{"compound": "titanium vanadium nitride TiV₃N₄", "space_group": "No. 221", "system": "spin-unpolarized", "method": "r2SCAN meta-GGA", "formation energy from the elements [eV per atom]": -1.35}
{"compound": "GaGeO₃", "space_group": "No. 14", "method": "HSE06 hybrid DFT", "formation energy from the elements [eV per atom]": -1.62}
{"compound": "CuMgO2", "space_group": "Cmme", "method": "r2SCAN meta-GGA", "formation energy from the elements [eV per atom]": -1.83}
{"compound": "Au-Rh-In compound Au₂RhIn", "space_group": "No. 99", "method": "r2SCAN meta-GGA", "formation energy from the elements [eV per atom]": -0.15}
{"compound": "HfRuBi", "space_group": "F-43m", "method": "r2SCAN meta-GGA", "formation energy from the elements [eV per atom]": -0.28}
{"compound": "AgC2N3", "space_group": "P3121", "method": "r²SCAN+rVV10", "formation energy from the elements [eV per atom]": 0.39}
{"compound": "strontium lanthanum copper sulfide SrLaCuS₃", "space_group": "No. 63", "method": "r2SCAN meta-GGA", "formation energy from the elements [eV per atom]": -1.95}
{"compound": "magnesium scandium aluminum oxide MgScAlO₄", "space_group": "No. 160", "method": "HSE06 hybrid DFT", "formation energy from the elements [eV per atom]": -3.23}
{"compound": "Cd₄TeS₃", "space_group": "No. 121", "method": "r2SCAN meta-GGA", "formation energy from the elements [eV per atom]": -0.73}
{"compound": "strontium calcium tin oxide Sr₁₅CaSn₁₆O₄₈", "space_group": "No. 121", "method": "HSE06 hybrid DFT", "formation energy from the elements [eV per atom]": -2.27}
{"compound": "Fe2NiB", "space_group": "Pnma", "method": "r2SCAN meta-GGA", "formation energy from the elements [eV per atom]": -0.15}
{"compound": "Mg-Ni-Ga compound Mg₂Ni₄Ga₃", "space_group": "No. 64", "method": "r2SCAN meta-GGA", "formation energy from the elements [eV per atom]": -0.31}
{"compound": "V3Cu2", "space_group": "I4/mmm", "method": "r2SCAN meta-GGA", "formation energy from the elements [eV per atom]": 0.00}
{"compound": "Zr2TiN", "space_group": "Immm", "method": "r2SCAN meta-GGA", "formation energy from the elements [eV per atom]": -1.04}
{"compound": "silver mercury indium selenide AgHg₇In₃₂Se₂₄", "space_group": "No. 1", "method": "r²SCAN+rVV10", "formation energy from the elements [eV per atom]": -0.40}
{"compound": "lanthanum zirconium antimonide LaZrSb", "space_group": "No. 139", "method": "r2SCAN meta-GGA", "formation energy from the elements [eV per atom]": -0.95}